Simulation summary

BN [F-43m], interstitial B, charge +2, spin 1/2, about C3v symmetry, nucleus: N with 4 B at 1.57 Å, 2.26 Å from the atom with the most spin by HSE06 (remark: this charge is never the stable one) → net p-electron spin within the atom's projector augmented-wave sphere 0.003 electrons
amorphous HfO2 with 6.7 OH per nm², reaction O-H* + HfCp(NMe2)3 → O-Hf(C5H5)(NMe2)2* + HNMe2 (HfCp(NMe2)3 = (cyclopentadienyl)tris(dimethylamido)hafnium) at a full inhibitor layer of butyl(dimethylamino)dimethylsilane (bound by SiMe2(nBu)(NMe2) + H* → SiC6H15* + C2H7N; 2.5 per nm²), less one molecule per cell,, 1.19 nm² cell, gas at 10 Pa by transition-state theory on HSE06-D3(BJ)//r²SCAN+rVV10 (remark: not checked against measurements; one patch of a glass that a learned potential made; with estimated vibrations) → log10 of the net turnover frequency in s⁻¹ at 150 °C, neglecting competing reactions -6.5, log10 of the net turnover frequency in s⁻¹ at 250 °C, neglecting competing reactions -6.4, log10 of the net turnover frequency in s⁻¹ at 350 °C, neglecting competing reactions -6.3
CuS2 [Pa-3], r2SCAN structure by LAK + Boltzmann transport with a constant relaxation time (remark: the same calculation in r2SCAN missed its lab check on Hall coefficients for a constant mean free path) → ordinary R_H at 295 K (low-field limit, negative if electron-like) 2.80 ×10⁻¹⁰ m³/C
clean TiO2 anatase (101), ordered monolayer of the thiol C10H5F17S (R-SH → RS* + H*, R = 1H,1H,2H,2H-perfluorodecyl, H* on a surface anion), 2.07 molecules per nm², 2 per cell by BEEF-vdW on rev-vdW-DF2 geometries (remark: not checked against measurements; protons moved, so the layer isn't quite the equation's product) → average reaction energy per adsorbate (uncoated surface and gas as reference, negative = favourable) -1.40 eV
In2O3 in the amorphous phase, In atom (bonded to 6 O; 3.34 Å from the defect) at interstitial H (charge -1; as a hydroxyl; nearest metals In at 2.6 Å, In at 2.7 Å, In at 2.8 Å, In at 2.9 Å and In at 2.9 Å) by LAK on r²SCAN geometries (remark: such values missed their lab check, which had only other elements; a learned potential made the glass; it may ionize in a larger cell; metals trap two of the electrons, and in HSE06 such forms are almost never as stable as charge +1; includes a lasting rearrangement of the glass) → QCC C_Q for In-115 -137 MHz
Ni3Pb2S2 [R-3m, #166], r2SCAN structure by r²SCAN + SOC → average Fermi velocity 2.75 ×10⁵ m/s
monoclinic Ga2O3, nearest-neighbor Ga_i–S_O pair, charge +1, on the Ga site with 6 O at 1.94 to 2.08 Å and the O site with 3 Ga at 1.84 to 1.94 Å, atom: Ga with 3 O at 1.95 to 2.01 Å, 1 Ga at 2.23 Å and 1 S at 2.31 Å, part of the defect by r²SCAN ΔSCF (remark: such values missed their lab check, which had only other elements) → Ga 2p BE shift referenced to the mean over Ga sites in the pristine host -0.58 eV, initial-state Ga 2p binding-energy shift with respect to the Ga site average in the pristine crystal 0.22 eV, final-state contribution to the Ga 2p core-level shift relative to the average over Ga sites in the perfect crystal -0.80 eV
gaseous BH(NEt2), name: (diethylamido)hydridoboron by r²SCAN-D4//ωB97X-D3(BJ) (remark: not checked against measurements; the ion is at best metastable) → adiabatic electron affinity (AEA) -0.23 eV, VDE (anion) 0.01 eV
an isolated pair of neutral C and Re atoms, lowest electronic state found, the interaction energy over the bare nuclei's repulsion by scalar-relativistic r²SCAN (remark: not checked against measurements; lacks spin-orbit coupling, which matters here) → Coulomb screening function at an internuclear distance of 0.8 Å 0.0153, Coulomb screening function at an internuclear distance of 0.9 Å 0.00974, Coulomb screening function at an internuclear distance of 1 Å 0.00594, Coulomb screening function at an internuclear distance of 1.1 Å 0.00330, Coulomb screening function at an internuclear distance of 1.2 Å 0.00148, Coulomb screening function at an internuclear distance of 1.3 Å 0.000231
Cu [Fm-3m, #225], vacancy-mediated migration of Mo, on Cu's site, paired with a vacancy of Cu by PBEsol on r²SCAN geometries (remark: not checked against measurements) → E_m (3D) 0.94 eV, highest saddle-point energy for solute jumps, relative to the most stable solute–vacancy pair 0.94 eV, binding energy of the solute–vacancy pair (positive values mean binding) 0.05 eV
Al(N(CH3)2)(CH3) adsorbed on Mo(111) by rev-vdW-DF2 → Bader charge on the adsorbate (net) -0.03 e, change in work function due to adsorption of one adsorbate per 1.2 nm² -0.52 eV, highest-frequency harmonic mode of the adsorbate 2971 cm-1
Si(111) capped by a monolayer of H, one on each topmost Si, etch step (*Si)SiF3 + H(g) → *Si• + SiHF3(g) (H• breaking the last Si-Si back bond), 1.15 nm² cell by RPBE//r²SCAN+rVV10 (remark: r2SCAN+rVV10 missed its lab check on barriers; no saddle was found; semilocal DFT tends to lower or remove radicals' barriers) → overall activation energy with desorption included, taken as the largest climb from any state to a later one 0.00 eV
the reaction cyclo[CH(CH2CH3)CH2CH2CH2CH2]* → cyclo[C(CH2CH3)CH2CH2CH2CH2]* + H* on Ru(10-11) by harmonic transition-state theory on optB88-vdW//rev-vdW-DF2 (remark: the same calculation in rev-vdW-DF2 missed its lab check on barriers) → decadic logarithm of the forward rate coefficient in s⁻¹ at 200 °C 5.7, decadic logarithm of the forward rate coefficient in s⁻¹ at 300 °C 6.8, decadic logarithm of the forward rate coefficient in s⁻¹ at 400 °C 7.5, log10 of the reverse rate constant in s⁻¹ at 300 °C, per site at unit coverages 6.7, log10 of the reactive sticking probability at 300 °C -0.9
amorphous oxide with a metal composition of In:Ga:Zn = 5:1:6, O atom (bonded to 1 In and 3 Zn; 3.43 Å from the defect) at an O vacancy (charge 0; the missing O was bonded to 1 In, 1 Ga and 2 Zn; nearest metals Ga at 1.7 Å, In at 1.8 Å, Zn at 1.9 Å, Zn at 2.8 Å and Zn at 2.9 Å) by r²SCAN (remark: not checked against measurements; a learned potential made the glass; with the core hole its sign may differ) → initial-state O 1s core-level shift (CLS) from the mean O binding energy in the defect-free film -0.34 eV, defect-induced initial-state shift in the O 1s binding energy of the same atom -0.18 eV
amorphous SiO2 surface bearing 4.1 OH groups per nm², reaction O-H* + TiCl4 → O-TiCl3* + HCl at a full inhibitor layer of bis(dimethylamino)dimethylsilane (bound by SiMe2(NMe2)2 + H* → SiC4H12N* + C2H7N; 2.1 per nm²), less one molecule per cell,, 1.45 nm² cell by r²SCAN+rVV10 (remark: not checked against measurements; a higher saddle may lie on the way; an unconfirmed saddle; one patch of a glass that a learned potential made; the reference layer relaxed to a lower form; the slab has a lower form) → ΔE_TS (vs. separated reactants) -0.03 eV, reaction barrier from the adsorbed state 0.53 eV
Ni(CH2CHCH2)Cp adsorbed on Al/Ni-terminated NiAl(110) precovered with 0.6 Ni(Cp) per nm², 1.64 nm² cell by r²SCAN+rVV10//rev-vdW-DF2 (remark: the same calculation in rev-vdW-DF2 missed its lab check on clean surfaces) → formation energy (against Ni(CH2CHCH2)Cp(g)) -0.77 eV
clean (010)-oriented NiSi surface (Pnma convention, b shorter than a and c), Al atom (in C4H10Al; bonded to 2 C, and to 2 Ni of the surface) of reacted AlEt3 (split into C4H10Al (on Ni) and C2H5 (on Si)), coverage 0.89 per nm² by PBEsol ΔSCF on r²SCAN+rVV10 geometries (remark: its lab check passed, but had no case like this; the thin slab distorts; the surface is metastable, as it has a lower form; its calibration, in a metal, may not carry over; other products may be lower) → binding energy of the Al 2p3/2 photoemission line (zero at the Fermi level, calibrated using one measured line) 72.81 eV
one H-for-Al substitution 2.3 Å deep in θ-CuAl2(001) with Al termination, H sits at the side of the vacancy, whose formation is included by r²SCAN+rVV10 on rescaled rev-vdW-DF2 geometries (remark: the same calculation in rev-vdW-DF2 missed its lab check on pure metals) → substitution energy (H taken from gaseous ½ H2, Al returned to solid Al) 1.22 eV, energy change on moving the impurity to this site from an equivalent site 4.7 Å below the surface -0.21 eV
T-phase (P42/nmc) HfO2 (101) film with 6 layers of metal ions and vacuum on both sides, indexed on a 3.6 × 3.6 × 5.2 Å cell, 1×2 cell, bare, doped with 2 Y for Hf and 1 O vacancy per 89 Å² cell, dopants in the second cation layer by r²SCAN+rVV10 (remark: not checked against measurements; the doped film is only metastable) → solution energy relative to bixbyite Y2O3 and monoclinic HfO2 -0.756 eV per Y, change in vacuum-level offset upon doping (face nearer the dopants minus far face) -0.37 eV
Si-terminated fluorite CoSi2(111) with one adsorbed N atom per cell, cut with its top layer 0.77 Å above the next (Co) layer, 147 Å² surface cell by r²SCAN (remark: not checked against measurements) → share of surface-reflected electrons that conserve k∥ 0.52, probability of electron reflection into another band 0.44
AlN(10-10), with one NH2 on each top Al and one H on each top N, after adsorbing 1.1 HF per nm², 0.93 nm² cell by r²SCAN+rVV10 → mean net atomic charge (Bader) of added H with 1 N neighbors 0.36 e, average H-N distance for added H with 1 bonded N neighbors 1.013 Å
tetragonal (P42/nmc) ZrO2 with Ca on 3.12% of the cation sites and compensating vacancies on 1.56% of the O sites, clamped to the polar phase's (001) plane at -3% biaxial strain, in its own lowest orientation, one quasi-random Zr31CaO63 cell by r²SCAN+rVV10 (remark: not checked against measurements) → mean optical dielectric constant 5.04
amorphous oxide with a metal composition of In:Ga:Zn = 1:1:2, Zn atom (bonded to 4 O; 2.27 Å from the defect) at interstitial H (charge -1; as H on metal; nearest metals Zn at 1.7 Å, In at 1.9 Å, Zn at 2.3 Å, Zn at 2.9 Å and Ga at 3.1 Å) by HSE06 on r²SCAN geometries (remark: such values missed their lab check; a learned potential made the glass; usually not the lowest form at this charge; includes a lasting rearrangement of the glass) → C_Q(⁶⁷Zn) -29.6 MHz
gas-phase reaction Si3H8 + H2O → SiH(SiH3)2(OH) + H2 by CCSD(T)//PBE0-D3(BJ) → reaction enthalpy at 298 K -55.8 kJ/mol